tetragonal FeHfScMg [P4mm], (110) face, 10.8 Å film
functional: hybrid DFT (HSE06)
remark: doubtful: it includes the strain energy of another functional's geometry
surface energy per unit area: 1.46 J m⁻²